First-principles data

DFT-r2SCAN gives In4GaP4As (space group R3m) a ρ of 4.802 g/cm3, a mean nearest-neighbour (NN) spacing of 2.507 Å, a cell parameter a of 4.140 Å, a lattice parameter c of 50.86 Å and an average As-site bond length (4 nearest neighbors) of 2.598 Å. DFT-PBEsol gives NdAuO2 (space group R-3m, No. 166) a ρ of 10.59 g/cm3, a mean nearest-neighbour (NN) spacing of 2.401 Å, a cell parameter a of 3.626 Å, a lattice parameter c of 15.42 Å and an average Au-site bond length (6 nearest neighbors) of 2.596 Å. Experimentally, CuAlS2 (chalcopyrite, I-42d) has a density of 3.47 g/cm³. DFT-HSE06 predicts that CuAlS2 (copper aluminum sulfide) (space group P6_3/mmc, No. 194) has a ρ of 3.452 g/cm3, a mean nearest-neighbour (NN) spacing of 2.216 Å, a cell parameter a of 3.540 Å, a lattice parameter c of 13.71 Å and an average S-site bond length (4 nearest neighbors) of 2.345 Å. In the lab, InN (P63mc) shows a density of 6.88 g/cm³. DFT-PBEsol gives rock-salt indium(III) nitride a ρ of 8.510 g/cm3, a mean nearest-neighbour (NN) spacing of 2.325 Å, a cell parameter a of 4.650 Å and an average In-site bond length (6 nearest neighbors) of 2.325 Å. DFT-r2SCAN gives FeSc2Mg (space group P4/mmm, No. 123) a ρ of 3.663 g/cm3, a mean nearest-neighbour (NN) spacing of 2.794 Å, a cell parameter a of 3.152 Å, a lattice parameter c of 7.759 Å and an average Fe-site bond length (8 nearest neighbors) of 2.675 Å. DFT-PBEsol predicts that MgCd2ZnTe4 (space group P-42m) has a ρ of 5.292 g/cm3, a mean nearest-neighbour (NN) spacing of 2.705 Å, a cell parameter a of 6.387 Å, a lattice parameter c of 6.345 Å and an average Te-site bond length (4 nearest neighbors) of 2.761 Å. DFT-PBEsol gives Ni4CoAl5 (space group P4/mmm) a ρ of 6.115 g/cm3, a mean nearest-neighbour (NN) spacing of 2.470 Å, a cell parameter a of 2.839 Å, a lattice parameter c of 14.44 Å and a mean first-shell distance at the Ni site of 2.580 Å. DFT-r2SCAN predicts that Ni3Zn (space group I4/mmm) has a ρ of 9.089 g/cm3, a mean nearest-neighbour (NN) spacing of 2.485 Å, a cell parameter a of 3.575 Å, a lattice parameter c of 6.902 Å and an average Zn-site bond length (12 nearest neighbors) of 2.499 Å. DFT-r2SCAN predicts that Ti3Ru4Ni2Al3 (space group P3m1) has a ρ of 7.685 g/cm3, a mean nearest-neighbour (NN) spacing of 2.565 Å, a cell parameter a of 4.238 Å and a lattice parameter c of 10.37 Å. DFT-PBEsol gives Cd5FeZr6 (space group Immm, No. 71) a ρ of 8.052 g/cm3, a mean nearest-neighbour (NN) spacing of 2.806 Å, a cell parameter a of 4.815 Å, a b lattice parameter of 7.043 Å, a lattice parameter c of 14.17 Å and a mean first-shell distance at the Cd site of 3.168 Å. DFT-PBEsol predicts that PdK2Se2 (space group Cmc2_1, No. 36) has a ρ of 4.174 g/cm3, a mean nearest-neighbour (NN) spacing of 2.791 Å, a cell parameter a of 3.767 Å, a b lattice parameter of 11.87 Å, a lattice parameter c of 12.19 Å and a mean first-shell distance at the K site of 3.378 Å. DFT-r2SCAN gives Cd3BeTe3S (space group R3m, No. 160) a ρ of 5.426 g/cm3, a mean nearest-neighbour (NN) spacing of 2.455 Å, a cell parameter a of 8.756 Å, a lattice parameter c of 10.52 Å and an average Cd-site bond length (4 nearest neighbors) of 2.765 Å. DFT-PBEsol gives Mg4ZrTaFe2Rh8 (space group I4/mmm) a ρ of 9.274 g/cm3, a mean nearest-neighbour (NN) spacing of 2.643 Å, a cell parameter a of 6.143 Å, a lattice parameter c of 12.38 Å and an average Ta-site bond length (8 nearest neighbors) of 2.663 Å. DFT-PBEsol predicts that GdZn2 (space group Fd-3m, No. 227) (uniaxially strained by +2% along [110]) has a ρ of 8.542 g/cm3, a mean nearest-neighbour (NN) spacing of 2.844 Å, a shortest Zn nearest-neighbour distance of 2.685 Å, a longest Zn bond length in the first coordination shell of 2.750 Å and a strain averaged over the two transverse directions of -0.502 %. DFT-r2SCAN predicts that CuBiTe2 (space group I-42d) has a ρ of 6.469 g/cm3, a mean nearest-neighbour (NN) spacing of 2.704 Å, a cell parameter a of 6.566 Å, a lattice parameter c of 12.57 Å and an average Bi-site bond length (4 nearest neighbors) of 3.062 Å. DFT-HSE06 gives ZrNa2Cs2Se4 (space group C222, No. 21) a ρ of 3.429 g/cm3, a mean nearest-neighbour (NN) spacing of 2.900 Å, a cell parameter a of 6.909 Å, a b lattice parameter of 14.65 Å, a lattice parameter c of 6.881 Å and an average Na-site bond length (4 nearest neighbors) of 2.889 Å. DFT-PBEsol gives Zn2BeMgS4 (space group I-42m, No. 121) a ρ of 3.269 g/cm3, a mean nearest-neighbour (NN) spacing of 2.206 Å, a cell parameter a of 5.357 Å, a lattice parameter c of 10.35 Å and a mean first-shell distance at the S site of 2.112 Å. DFT-PBEsol predicts that GaVAg2O4 (space group C2/m, No. 12) has a ρ of 7.055 g/cm3, a mean nearest-neighbour (NN) spacing of 2.015 Å, a cell parameter a of 5.106 Å, a b lattice parameter of 2.938 Å, a lattice parameter c of 12.56 Å and a conventional unit cell angle β of 90.51 deg. DFT-r2SCAN predicts that Lu6CN2 (space group C2/m) has a ρ of 10.53 g/cm3, a mean nearest-neighbour (NN) spacing of 2.353 Å, a cell parameter a of 15.02 Å, a b lattice parameter of 3.418 Å, a lattice parameter c of 6.908 Å and a conventional unit cell angle β of 104.4 deg. In experiments on La (hcp, P63/mmc), the density is 6.17 g/cm³. DFT-PBEsol predicts that hcp La (space group P63/mmc) has a ρ of 6.703 g/cm3, a mean nearest-neighbour (NN) spacing of 3.645 Å, a cell parameter a of 3.657 Å, a lattice parameter c of 5.942 Å and an average La-site bond length (12 nearest neighbors) of 3.651 Å. In experiments on Li3N (P6/mmm), the density is 1.3 g/cm³ and a = 3.665, c = 3.889 Å. DFT-HSE06 gives alpha-lithium nitride a ρ of 1.343 g/cm3, a mean nearest-neighbour (NN) spacing of 1.999 Å, a cell parameter a of 3.597 Å, a lattice parameter c of 3.845 Å and a d_min(Li–any atom) of 1.922 Å. DFT-r2SCAN gives InLaSrO4 (space group I4mm, No. 107) a ρ of 6.291 g/cm3, a mean nearest-neighbour (NN) spacing of 2.173 Å, a cell parameter a of 4.119 Å, a lattice parameter c of 12.61 Å and an average In-site bond length (6 nearest neighbors) of 2.116 Å. DFT-PBEsol gives Gd2HfN2S2 (space group I4/mmm) a ρ of 8.126 g/cm3, a mean nearest-neighbour (NN) spacing of 2.367 Å, a cell parameter a of 4.135 Å, a lattice parameter c of 13.98 Å and an average Gd-site bond length (14 nearest neighbors) of 3.021 Å. DFT-r2SCAN predicts that Hg7Se5Te2 (space group R3m, No. 160) has a ρ of 7.774 g/cm3, a mean nearest-neighbour (NN) spacing of 2.700 Å, a cell parameter a of 4.460 Å, a lattice parameter c of 76.41 Å and an average Hg-site bond length (4 nearest neighbors) of 2.732 Å.